Q: What does the study of doping limits (r2SCAN+rVV10, against HSE06's band edges) give for CsAgZrTe3 (space group Cmcm)?
A: The Fermi-level limit for hole doping, measured upward from the top of the valence band is -0.31 eV.

Q: What does r2SCAN give for PdAl (space group R-3)?
A: The density is 7.73 g/cc, the energy relative to the most stable decomposition products is 6 meV atom⁻¹, the cohesion energy is 4.77 eV/atom and the electronic DOS g(E_F) is 0.21 per eV per atom.
Measurements on PdAl (R-3) find a density of 7.75 g/cm³ (rhombohedral, 298 K, X-ray density, X-ray diffraction).

Q: What does PBEsol give for Zr3NbC4 (space group C2/m)?
A: The magnetic moment per atom is 0.00 μ_B/atom.

Q: What does r2SCAN+rVV10 give for the MnGeI4 (100) surface (space group C2/m)?
A: The surface energy per unit area is 0.11 J m⁻².

Q: What does r2SCAN give for the YCoIn5 (001) surface (space group P4/mmm) (remark: on the YIn side of (001), O next to Y, H to In and Y)?
A: The r2SCAN E_act for H2O_ads dissociation is 0.82 eV, the transition-state (TS) energy for H2O splitting at the r2SCAN level is -0.097 eV and the r2SCAN dissociative adsorption energy of H2O (adjacent fragments) is -1.32 eV.

Q: What does r2SCAN+rVV10 give for Th3GeTe2 (space group Fddd)?
A: The formation energy is -1.19 eV/atom.

Q: What does r2SCAN+U give for ZrWO4 (space group I4_1/amd)?
A: The magnetic moment per atom is 0.33 μ_B/atom.

Q: What does r2SCAN+rVV10 give for the (110) surface of BaSn3S4 (space group Pm) (remark: perhaps lowered by a distortion)?
A: The surface energy per unit area is 0.44 J m⁻².

Task: estimate the PBEsol result for Ca7GeRu16O48 (space group Cm).
Answer: formation energy -1.44 eV/atom

Q: What does r2SCAN give for the Li3YNi8 (10-17) surface (space group R3m)?
A: The surface energy per unit area is 1.71 J m⁻².

Q: What does r2SCAN give for the (20-21) facet of sudburyite (palladium monoantimonide) (space group P6_3/mmc)?
A: The work function φ is 4.63 eV.

Q: What does r2SCAN give for CaNi4Sn2 (space group I4/mcm)?
A: The computed energy band gap is 0.00 eV.